Calculated properties

With r²SCAN with HSE06 band edges, we obtain for interstitial O in ilmenite-type MgSnO3 [R-3] a unpaired electrons (charge +2) of 2, a unpaired electrons (charge +1) of 1, a unpaired electrons (charge 0) of 0.00 and a unpaired electrons (charge -2) of 0.00.
With r2SCAN, we obtain for dilute B_Si in CoNi3Si8 [Pm-3m] a heat of solution at saturation of 1.33 eV and a change of volume of -6.9 Å³ per solute atom.